| crystal | symmetry | theory | Sb 5p electron count per atom (filled states) | VBM-referenced center of mass of the occupied Sb 5p partial DOS [eV] | O 2p electron count per atom (filled states) | VBM-referenced center of mass of the occupied O 2p partial DOS [eV] |
|---|---|---|---|---|---|---|
| Sr2BiSbO6 | Pn-3 | r2SCAN meta-GGA | 1.1 | -5.11 | 5.2 | -2.86 |